DFT results

1. aluminum nitride, Sr_Al defect, charge 0, spin 1/2, about Cs symmetry, nucleus: Al with 4 N at 1.87 to 1.90 Å, 3.2 Å from the atom with the most spin, mean of 2 alike: DD-PBE0 on HSE06 geometries ²⁷Al nuclear quadrupole coupling constant (NQCC) 2.49 MHz, Voronoi spin population of the atom -0.001 electrons
2. corundum (alumina), Ru_Al defect, charge 0, spin 1/2, about C3 symmetry, nucleus: Al with 6 O at 1.85 to 1.97 Å, 2.81 Å from the atom with the most spin, mean of 3 alike: PBEsol on HSE06 geometries ²⁷Al nuclear quadrupole coupling constant (NQCC) -1.59 MHz, Voronoi spin population of the atom 0.002 electrons